Al3NTe3 [Imm2] / r2SCAN+rVV10 / density ρ 4.51 g/cm³ / energy relative to the most stable decomposition products 118 meV/atom / cohesive energy of the solid 4.10 eV/atom
Al3SbAs2 [Imm2] / r2SCAN+rVV10 / formation energy from the elements -0.46 eV/atom
ScMgNi5 [P1, no. 1] / r²SCAN / density ρ 6.76 g/cm³ / energy relative to the most stable decomposition products 22 meV/atom / cohesive energy of the solid 4.45 eV/atom / total density of states (TDOS) at EF 0.80 per eV per atom
CaYAl2Ta4O12 [Pmmm, no. 47] / r2SCANh / density ρ 8.03 g/cm³